According to detailed balance with unit sticking on RPBE//rev-vdW-DF2, (CH3)3CNH2 adsorbed on Mo(321) (remark: the same calculation in rev-vdW-DF2 missed its lab check on binding energies) has a log10 of the desorption rate constant in s⁻¹ at 200 °C of 11.6, a log10 of the desorption rate constant in s⁻¹ at 300 °C of 12.6 and a log10 of the desorption rate constant in s⁻¹ at 400 °C of 13.3.